First-principles data

1. TiSn3S4Te4 in C2: WC calculated bandgap energy 0.0 eV
2. NpPt in Cmcm, +3% biaxial strain in the (001) plane: DFT-LDA calculated bandgap energy 0.0 eV
3. trigonal W2MoS5Te in #156: DFT-LDA (remark: doubtful: it includes the strain energy of another functional's geometry) enthalpy of formation -0.8 eV/atom
4. monoclinic TlZn2I5 in #5: DFT-LDA (remark: doubtful: it includes the strain energy of another functional's geometry) enthalpy of formation -0.8 eV/atom